formula  symmetry  system  method  remark  highest Γ-point phonon frequency [cm^-1]
Na2CuAs  Cmcm  +1% uniaxial strain along [001]  DFT-HSE06  without LO-TO splitting  287
Mg2LaHgP3  P63/mmc  -  DFT-r2SCAN  without LO-TO splitting  375
VRuCoSi3  R3m  at 6 GPa  DFT-PBEsol  without LO-TO splitting  388
MnP-type PdSi  -  -1.2% biaxial strain in the (100) plane  PET-OMat-S (machine-learned potential)  without LO-TO splitting  369
Pd3InC  Pm-3m  -  DFT-r2SCAN  without LO-TO splitting  408
α-WO3  P4/ncc  -1.5% uniaxial strain along [110]  DFT-PBEsol  without LO-TO splitting  1060
V3Cu  Cmmm  at 10 GPa  DFT-PBEsol  without LO-TO splitting  312
Ba3Sr3P3ICl2  Cm  -3.6% biaxial strain in the (001) plane  HSE12  without LO-TO splitting  266